compound  symmetry  case  functional  remark  result  observed
the reaction PH3* → PH2* + H* on Rh(211)  -  -  r²SCAN+rVV10//rev-vdW-DF2  the same calculation in rev-vdW-DF2 missed its lab check; the saddle is mainly another motion than the bond's breaking; the slab's lower magnetic state isn't used  Ea from the adsorbed reactant 0.04 eV; ETS relative to the gas-phase reactant -1.91 eV  -
AsH3 on the bare ruthenium (0001) surface  -  coverage 0.99 per nm², intact  r²SCAN+rVV10  at best metastable, as a reacted form is lower in r2SCAN+rVV10  E_def,surf 0.06 eV; adsorbate distortion energy 0.06 eV; ΔE_int of the deformed adsorbate and slab -1.58 eV; dispersion component of the adsorption energy from the nonlocal correlation functional -0.28 eV; ΔZPE_ads 0.06 eV; maximum harmonic frequency of the adsorbate 2194 cm⁻¹  -
cubic zinc telluride (ZnTe)  F-43m  APB on (110), after sliding sideways from the ideal structure, under 3% compressive strain along the plane's normal, counting the work against that constant stress  r2SCAN  not checked against measurements  fault energy per unit area 1225 mJ/m²  -
reduced-density amorphous InGaZnO4 (ρ = 5.24 g cm⁻³)  -  O atom (bonded to 2 Ga and 2 Zn; 3.83 Å from the defect) at an O vacancy holding one H (charge +1; as H on metal; the missing O was bonded to 2 In and 2 Zn; nearest metals In at 2.0 Å, Zn at 2.2 Å, In at 2.2 Å, Zn at 2.3 Å and Ga at 3.4 Å)  LAK on r²SCAN geometries  such values missed their lab check; a learned potential made the glass; the sign means little, as η is near 1  oxygen-17 quadrupolar coupling C_Q -2.81 MHz  -
surface decomposition of Ta(CH3)3Cl* to Ta(CH3)3* + Cl* on the Al termination of Al3Ta(110)  -  -  harmonic transition-state theory on rev-vdW-DF2  this method missed its lab check on barriers  log10 k_fwd (s⁻¹) at 200 °C 7.8; log10 k_fwd (s⁻¹) at 300 °C 8.7; log10 k_fwd (s⁻¹) at 400 °C 9.4; log10 of the reverse reaction rate per site in s⁻¹ at unit coverages and 300 °C 10.5  -
Cl-doped amorphous In-Zn-O (one Cl_O, In:Zn = 5:1)  -  at an O site originally bonded to In at 2.10 Å, In at 2.11 Å, In at 2.15 Å, Fermi level at the conduction band minimum, against ½Cl2 and ½O2  DD-PBE0  a learned potential made the glass; not checked against measurements; one site in one model; may include the glass's own relaxation; includes a lasting rearrangement of the glass  formation energy in charge state -1 3.91 eV  -
NH3 on the unhydrogenated diamond(100) (2×1) surface with symmetric C–C dimers  -  coverage 0.99 per nm², intact  r²SCAN+rVV10  -  net charge of the adsorbed species by Bader partitioning 0.30 e; ΔE_vac on adsorption -0.96 eV  -
tetragonal P42/nmc HfO2 with Gd substituting 12.5% of the cation sites and charge-compensating vacancies on 3.12% of the O sites  -  clamped to the polar phase's (111) plane at +2% biaxial strain, in its own lowest orientation, one quasi-random Hf28Gd4O62 cell  PBEsol  not checked against measurements; the tetragonal cell is distorted, and is tetragonal only on average  shortest axis of the pseudocubic unit cell 5.153 Å; intermediate axis length of the pseudocubic unit cell 5.156 Å; maximum pseudocubic lattice parameter 5.161 Å  -
[VOCl2(OH)(H2O)]− in water  -  distorted trigonal bipyramidal, doublet  ωB97M-V/SMD//B3LYP-D4 with no outer waters  -  E_HOMO -9.272 eV; orbital energy of the possibly diffuse LUMO 0.670 eV; continuum-model energy of solvation -263.7 kJ/mol; dipole moment relative to the centre of mass 7.72 D  -
fluorinated bixbyite Y2O3(111), with 3.1 F per nm²  -  reaction Y* + 3 F* + Hacac(g) → Y vacancy + YF2(acac)(g) + HF(g) at a top Y atom (originally bonded to 3 O and 3 F), 1.94 nm² cell  ωB97M-V//r²SCAN+rVV10  r2SCAN+rVV10 missed its lab check on which materials etch  ΔE_overall per atom removed 8.12 eV  -
an extra La atom in amorphous InGaZnO4  -  charge +3, mean over cells' lowest sites  r2SCAN  this method missed its lab check; a learned potential made the glass  nearest-neighbor distance of La 2.30 Å  -
gaseous WF5(NHtBu)⁻  -  doublet, anion of: (tert-butylamido)pentafluorotungsten  ωB97X-D3(BJ)  -  E_ZPE 4.064 eV  -
neon–rhenium neutral-atom pair in isolation  -  lowest electronic state found, classical scattering by the repulsive part of the potential, by centre-of-mass energy  scalar-relativistic PBE0  not checked against measurements  momentum transfer cross-section σmt at a collision energy of 100 eV 3.33 Å²; momentum transfer cross-section σmt at a collision energy of 300 eV 1.97 Å²; momentum transfer cross-section σmt at a collision energy of 1000 eV 1.04 Å²; momentum transfer cross-section σmt at a collision energy of 3000 eV 0.519 Å²  -
SiCl4/Cu(111) adsorption system  -  -  r²SCAN+rVV10//rev-vdW-DF2  the same calculation in rev-vdW-DF2 missed its lab check  E_ads (negative if bound) -0.52 eV; formation energy (gas-phase references: HCl, SiH4, H2) -3.84 eV  -
rutile tin dioxide  P4_2/mnm  -  r²SCAN+rVV10  this method missed its lab check  calculated electronic band gap 1.78 eV  band gap 3.5 eV (approximate)
the gas-phase reaction BH3(NCMe) → BH3 + MeCN  -  NCMe: acetonitrile  PBE0-D3(BJ)  -  R(B-N_LG) in the reactant, LG = leaving group 1.535 Å; total Wiberg-Mayer bond index to the leaving ligand 0.85; k_rel (relaxed force constant) of the bond undergoing dissociation 234 N/m; QTAIM charge of the leaving ligand in the reactant -0.08 e; bond snapping energy (electronic, unrelaxed fragments) 179 kJ/mol  -
wurtzite AlN  P63mc  vacancy of Al next to interstitial H, charge -1, spin 1/2, about Cs symmetry  DD-PBE0 on HSE06 geometries  -  net spin magnetization summed over all Al sites 0.00 electrons; net spin magnetization summed over all H sites 0.01 electrons; net spin magnetization summed over all N sites 0.99 electrons  -
β-Si3N4 (0001) surface with NH2 and NH densities of 6.0 and 6.0 nm⁻², respectively  -  reaction N-H* + SiMe3(NMe2) → N-SiMe3* + HNMe2 (first ligand exchange), 1.50 nm² cell  ωB97M-V//r²SCAN+rVV10  not checked against measurements  precursor-state adsorption energy before reaction (negative = bound) -0.55 eV; energy of the separated products relative to the separated reactants -0.41 eV; product-complex energy relative to the separated reactants (products adsorbed, not yet desorbed) -0.74 eV; desorption energy of the gas-phase product 0.34 eV  -
cubic boron arsenide (BAs)  F-43m  perfect a/2⟨110⟩ edge dislocation with a ⟨110⟩ line on {001}, Burgers vector 1/2⟨110⟩, line along ⟨110⟩, glide plane (001), core structure: 5/7 ring, dipole array with cores 16 Å apart  r2SCAN  not checked against measurements; depends a little on where the elastic correction puts the line; the crystal between the cell's cores is strongly sheared  Ec at r0 = b, As/B core average 0.309 eV/Å  -
amorphous TiO2 with 4.1 OH per nm²  -  reaction C6H11O* + H2O → C6H12O + OH* at a full inhibitor layer of 3-hexyne (bound by hexyne + H* → C6H11*; 2.7 per nm²), 1.46 nm² cell  ωB97M-V//r²SCAN+rVV10  r2SCAN+rVV10 missed its lab check on layers' densities and losses; one patch of a glass that a learned potential made  activation energy from the adsorbed state 0.98 eV; apparent activation energy relative to the separated reactants 0.14 eV; reaction energy from the separated reactants to the adsorbed products -0.22 eV; reaction energy between isolated reactants and isolated products 0.49 eV; E_des of the gaseous product 0.71 eV  -
hydroxyl-covered (0001) face of alpha-Al2O3 bearing 15.3 bridged OH groups per square nanometre  -  F atom (in F4P; bonded to P; F-P 1.55 Å; one of 2 alike) of reacted PF5 (split into F4HOP (with OH from the slab, with no bond to the surface) and F (on Al)), coverage 0.73 per nm²  r²SCAN+rVV10  other products may be lower  vertical distance above the highest heavy atom of the adsorbate-free surface 4.5 Å  -
amorphous In-Zn oxide (In:Zn = 1:5)  -  O atom (bonded to 4 Zn at 1.93 to 2.18 Å), defect-free, quenched sample 2  r2SCAN  such values missed their lab check; a learned potential made the glass  oxygen-17 quadrupolar coupling C_Q 3.44 MHz; electric-field-gradient (EFG) asymmetry η 0.31  -
(0001)-oriented wurtzite Al0.67Sc0.33N between shorted (001)-oriented aluminum electrodes  -  8 cation planes thick, ordered alloy with zigzag chains of the rarer cation, fcc Al strained to fit the film, abrupt single-domain model  PBEsol with a finer k-mesh on r²SCAN+rVV10 geometries  the same calculation in r2SCAN+rVV10 missed its lab check; an electrode reconstructed; includes any change in the interface's bonding  ΔφBn on switching P from pointing toward the electrode to pointing away from it -0.52 eV  -
polar o-phase (Pca21) HfO2 (011) film with 8 layers of metal ions and vacuum on both sides  -  polar axis c, at -3% biaxial strain, bare  r²SCAN+rVV10  not checked against measurements  bulk energy change from the unstrained monoclinic (P21/c) phase to the parent crystal at the slab's strain 125.4 meV per cation  -
monoclinic gallium(III) oxide (Ga2O3)  C2/m  shear displacement by [010] across the (001) plane, between atomic planes 0.72 Å apart, axes b < c < a  PBEsol on r²SCAN geometries  not checked against measurements  unstable stacking energy, atoms relaxed laterally as well as along the fault normal 517 mJ/m²  -
wurtzite AlN doped with Zr (12.5% of cation sites), charge-compensated by cation vacancies (4.17% of cation sites)  -  stress-free, one quasi-random Al40Zr6N48 cell, single domain  LDA  not checked against measurements  elastic modulus C11 326 GPa; elastic modulus C12 144 GPa; elastic modulus C13 116 GPa; elastic modulus C33 257 GPa; elastic modulus C44 101 GPa  -
unimolecular decomposition OsOF4⁻ → F + OsOF3⁻ in vacuum  -  -  ωB97M-V//ωB97X-D3(BJ)  not checked against measurements  dissociation energy D_0 3.61 eV  -
Si(100)-(2×1), with one Cl on each dimer atom  -  C atom (in C2H4O; bonded to 3 H and C) of reacted MeCHO (inserted into a surface Si-Si bond), coverage 0.85 per nm²  r²SCAN ΔSCF on r²SCAN+rVV10 geometries  other products may be lower  C 1s XPS binding energy referred to the vacuum level of the surface before adsorption and calibrated to a single measured peak 289.90 eV  -
few-layer MoS2 (5 layers, AbA BcB AbA BaB AbA stacking order)  -  sites lettered from the bottom, anions in capitals  HSE06 on r²SCAN+rVV10 geometries  not checked against measurements  calculated electronic band gap 1.52 eV  -
helium–rhodium neutral-atom pair in isolation  -  lowest electronic state found, relative to the separate atoms  scalar-relativistic MP2  not checked against measurements  V(r = 2.4 Å) 0.168 eV; V(r = 2.6 Å) 0.109 eV; V(r = 2.8 Å) 0.056 eV  -
initially bare MgO(100), after replacing 5.7 O per nm² by 2 F each  -  reaction O(surface) + 2 HF(g) → 2 F(surface) + H2O(g), 1.41 nm² cell  HSE06//r²SCAN+rVV10  not checked against measurements; a rebuilt layer, which a real surface needn't reach  ΔEr averaged over coverage from 0 to this value -2.23 eV; mean reaction energy between 2.8 nm⁻² and this coverage -2.45 eV  -
F-43m InP with [Te_P] = 1.2×10²¹ cm⁻³ (6.25% of P sites)  -  periodic array of neutral dopants, at the undoped r2SCAN+rVV10 lattice, no spin-orbit coupling  LAK on r²SCAN geometries  the same calculation in HSE06 missed its lab check  BM shift (undoped host, RBA, same electron density n) 1.008 eV; rigid-band electron optical effective mass of the undoped host at equal carrier density 0.326 m_0; unscreened Drude plasma frequency of the pure host with equivalent rigid-band electron doping 2.28 eV  -